VTiTa2B4 (P2/m) was studied in vdW-DF-cx, where its D(E) averaged from about 0.4 eV below to about 0.4 eV above EF equals 0.263 states/eV per atom.
Ge substituting for Sb in rhombohedral Sb (R-3m) (1 in 32) was studied in r2SCAN, where its D(E) averaged from about 0.4 eV below to about 0.4 eV above EF equals 0.173 states/eV per atom.
Au at the Pd position in PdPtSi (C2/m) (1 in 8) was studied in PBEsol, where its D(E) averaged from about 0.4 eV below to about 0.4 eV above EF equals 0.323 states/eV per atom.
Br substituting for Se (site 3 of 3) in Ta2SSe3 (P3m1) (1 in 12) was studied in PBE+D3(BJ), where its D(E) averaged from about 0.4 eV below to about 0.4 eV above EF equals 0.543 states/eV per atom.
Within rSCAN, tetragonal FeZr2 is found to have a D(E) averaged from about 0.4 eV below to about 0.4 eV above EF of 0.977 states/eV per atom.
Within PBE, a neutral Al vacancy (site 2 of 3) in Al5Ag2 (R-3m) (28-atom cell) is found to have a D(E) averaged from about 0.4 eV below to about 0.4 eV above EF of 0.341 states/eV per atom.
L12 FeCu3 (Pm-3m) was studied in PBEsol (remark: not the ground state; doubtful), where its D(E) averaged from about 0.4 eV below to about 0.4 eV above EF equals 1.177 states/eV per atom, its spin polarization ratio near the Fermi energy equals -78.84 % and its ΔE_mix vs. Fm-3m Fe and Fm-3m Cu equals 219.1 meV atom⁻¹.
Te (Pm-3m) was studied in PBE, where its D(E) averaged from about 0.4 eV below to about 0.4 eV above EF equals 0.587 states/eV per atom.
Within PBEsol, Mn at the Co position (site 1 of 5) in Pt8Co5Fe3 (Amm2) (20% Mn) is found to have a D(E) averaged from about 0.4 eV below to about 0.4 eV above EF of 1.020 states/eV per atom, a spin polarization ratio near the Fermi energy of -38.21 %, a M_tot per cell of 22.36 μ_B and a largest single-site spin moment (m_max) of 3.340 μ_B.
Within PBE, Ga at the Ge position in Pd2CaGe2 (I4/mmm) (25% Ga) is found to have a D(E) averaged from about 0.4 eV below to about 0.4 eV above EF of 0.520 states/eV per atom.
Within LDA, the neutral Si self-interstitial in Ni3Co2Si10 (C2/m) (45-atom cell) is found to have a D(E) averaged from about 0.4 eV below to about 0.4 eV above EF of 0.244 states/eV per atom.
Bi at the Nb position (site 1 of 2) in ordered Ta0.2Nb0.8N (P-6m2) (25% Bi) was studied in PBEsol, where its D(E) averaged from about 0.4 eV below to about 0.4 eV above EF equals 0.314 states/eV per atom.
Neutral N in an interstitial position in Rh (Fm-3m) (27-atom cell) was studied in PBEsol, where its D(E) averaged from about 0.4 eV below to about 0.4 eV above EF equals 1.330 states/eV per atom.
AlAg (P4/mmm) was studied in PBEsol, where its D(E) averaged from about 0.4 eV below to about 0.4 eV above EF equals 0.363 states/eV per atom.
ZrHfCN (R3m) was studied in rev-vdW-DF2, where its D(E) averaged from about 0.4 eV below to about 0.4 eV above EF equals 0.242 states/eV per atom.
Within PBEsol, a neutral Au vacancy in Au2Bi (Fd-3m) (24-atom cell) (remark: doubtful) is found to have a D(E) averaged from about 0.4 eV below to about 0.4 eV above EF of 0.271 states/eV per atom.
P at the O position (3-fold site) in orthorhombic CuSrO2 (25% P) was studied in LDA, where its D(E) averaged from about 0.4 eV below to about 0.4 eV above EF equals 0.285 states/eV per atom.
Within PBE, Hf substituting for Ti (14-fold site) in Ti (Cmmm) (under +3% of biaxial strain in the (10-10) plane, 1 in 36) is found to have a D(E) averaged from about 0.4 eV below to about 0.4 eV above EF of 1.210 states/eV per atom.
Within PBE+D3(BJ), beta-TiCl3 (remark: doubtful) is found to have a D(E) averaged from about 0.4 eV below to about 0.4 eV above EF of 0.493 states/eV per atom and a spin polarization ratio near the Fermi energy of 15.19 %.
Within r2SCAN, 6R-TaS2 (R3m) is found to have a D(E) averaged from about 0.4 eV below to about 0.4 eV above EF of 0.511 states/eV per atom.
Within PBEsol, Ni2ZnO4 spinel is found to have a D(E) averaged from about 0.4 eV below to about 0.4 eV above EF of 0.553 states/eV per atom, a spin polarization ratio near the Fermi energy of 78.12 % and a largest single-site spin moment (m_max) of 0.748 μ_B.
O at the N position (site 4 of 4) in Mo3Ta3N4 (P4mm) (5% O) was studied in PBE, where its D(E) averaged from about 0.4 eV below to about 0.4 eV above EF equals 0.333 states/eV per atom.
Neutral H in an interstitial position in Ti2CN (Pmmn) (32-atom cell) was studied in r²SCAN+rVV10, where its D(E) averaged from about 0.4 eV below to about 0.4 eV above EF equals 0.289 states/eV per atom.
C at the N position (next to 6 Nb) in TiNb3N4 (P-6m2) (25% C) was studied in PBE, where its D(E) averaged from about 0.4 eV below to about 0.4 eV above EF equals 0.526 states/eV per atom.
A neutral Li interstitial in NbW3S8 (Pmm2) (24-atom cell) was studied in PBE+D3(BJ), where its D(E) averaged from about 0.4 eV below to about 0.4 eV above EF equals 0.131 states/eV per atom.
Within PBE, Bi at the W position in W2NbCN2 (P-6m2) (under -2.4% of biaxial strain in the (0001) plane (on the ordered crystal's own axes), 1 in 8) is found to have a D(E) averaged from about 0.4 eV below to about 0.4 eV above EF of 0.298 states/eV per atom.
Mn substituting for Ni in MgNi2O4 (I41/a) (25% Mn) was studied in PBE, where its D(E) averaged from about 0.4 eV below to about 0.4 eV above EF equals 0.315 states/eV per atom, its spin polarization ratio near the Fermi energy equals 83.19 %, its M_tot per cell equals 6.999 μ_B and its largest single-site spin moment (m_max) equals 2.739 μ_B.
Ge at the Si position (next to 4 Al, 1 Si and 5 W) in AlW2Si3 (P4mm) (1 in 12) was studied in PBEsol, where its D(E) averaged from about 0.4 eV below to about 0.4 eV above EF equals 0.334 states/eV per atom.
Nb at the W position in WTaSSe3 (P3m1) (25% Nb) was studied in r²SCAN+rVV10, where its D(E) averaged from about 0.4 eV below to about 0.4 eV above EF equals 0.435 states/eV per atom.
Mn at the vanadium position (6-fold site) in AlV2O4 (Imma) (1 in 8) was studied in r2SCAN, where its D(E) averaged from about 0.4 eV below to about 0.4 eV above EF equals 0.261 states/eV per atom, its spin polarization ratio near the Fermi energy equals 99.74 %, its M_tot per cell equals 22 μ_B and its largest single-site spin moment (m_max) equals 4.434 μ_B.
Within PBE, Si at the P position in CuSrP (P6_3/mmc) (1 in 8) is found to have a D(E) averaged from about 0.4 eV below to about 0.4 eV above EF of 0.160 states/eV per atom.
A neutral Ru-on-Si antisite defect (next to 4 Ir) in Ir2RuSi6 (P-3m1) (36-atom cell) was studied in PBEsol, where its D(E) averaged from about 0.4 eV below to about 0.4 eV above EF equals 0.438 states/eV per atom.